{"compound": "aqueous [HgBr(H2O)4]⁺", "system": "distorted square pyramidal, singlet", "method": "ωB97M-V/SMD//B3LYP-D4 with no outer waters", "partial charge on Hg from IAO population analysis [e]": 1.37, "partial charge of the coordinated bromine atom in the intrinsic atomic orbital basis [e]": -0.61, "average intrinsic atomic orbital (IAO) charge per coordinated water molecule [e]": 0.06, "charge of the most positive hydrogen atom in the intrinsic atomic orbital basis [e]": 0.439}